Computed values

ordered In₀.₅Al₀.₅As [P3m1, no. 156], -3% biaxial strain parallel to (112̄0) by PBEsol -> volume 24.6 Å³/atom